{"formula": "YCs3As2", "sg": "Ibam, no. 72", "xc": "r²SCAN", "calculated density [g cm⁻³]": 4.03, "energy relative to the most stable decomposition products [meV/atom]": -1, "cohesive energy per atom [eV/atom]": 2.87}
{"formula": "samarium scandate", "sg": "Pnma, no. 62", "case": "(010) facet", "xc": "r²SCAN", "surface energy γ [J m⁻²]": 1.4}
{"formula": "LiAgInAlO4", "sg": "P21/m", "xc": "a fit to the RPA's screening (on r2SCAN's bands)", "range-separation parameter of the model dielectric function [Å⁻¹]": 1.39}
{"formula": "dicobalt boride", "sg": "P6222, no. 180", "xc": "r²SCAN", "shear elastic modulus [GPa]": 102, "Young modulus [GPa]": 273}